Simulation summary

* rhombohedral Na3WO3F3 (space group R3, no. 146): Hartree-Fock elastic constant C33 75.60 GPa, elastic constant C44 26.01 GPa, Poisson's ratio (Hill average) 0.258, longitudinal speed of sound in a polycrystal 4.385 km/s, transverse speed of sound in a polycrystal 2.505 km/s, elastic Debye temperature 347.6 K
* rhombohedral Ga2O3 (space group R-3, no. 148): GGA-PBEsol elastic constant C33 248.6 GPa, elastic constant C44 61.75 GPa, Poisson's ratio (Hill average) 0.288, longitudinal speed of sound in a polycrystal 6.889 km/s, transverse speed of sound in a polycrystal 3.757 km/s, elastic Debye temperature 575.2 K; vs measured: Ga2O3 (C2/m): Debye temperature 738 K; Ga2O3 (β, C2/m): Poisson's ratio 0.295 (Voigt average from measured single-crystal stiffnesses)